Cu₃AlW₁₀Ti₂ (space group Fmm2, No. 42)
functional: HSE06 hybrid DFT
cell volume per atom: 15 Å³/atom

GaCuAuSc (space group F4̄3m, No. 216)
functional: PET-OMAD-S (machine-learned potential)
cell volume per atom: 16 Å³/atom

RuFe₃Sc₂C₂P₂ (space group Cm, No. 8)
functional: PET-OMat-S (machine-learned potential)
cell volume per atom: 12 Å³/atom

In₄PAsSb₂ (space group P3m1, No. 156)
functional: DFT (PBEsol)
cell volume per atom: 31 Å³/atom

In₂B₂PSb₃ (space group P4̄m2, No. 115)
functional: DFT (PBEsol)
cell volume per atom: 23 Å³/atom

InGa3Al4Sb7As (space group P1)
functional: PET-OMAD-S (machine-learned potential)
cell volume per atom: 29 Å³/atom

AuPd₂RhMg₄ (space group R3̄m, No. 166)
functional: PET-OMat-S (machine-learned potential)
cell volume per atom: 16 Å³/atom

Al₃NiCoW₃ (space group P6̄2c, No. 190)
functional: SevenNet-0 (machine-learned potential)
cell volume per atom: 15 Å³/atom